Simulation summary

Q: What does DFT (r2SCAN) give for LiBeSb (P63mc, no. 186)?
A: The shallow-donor binding energy in the hydrogenic effective-mass approximation is 28.26 meV, the donor Bohr radius is 14.0 Å and the static relative permittivity εr screening a point charge is 17.0.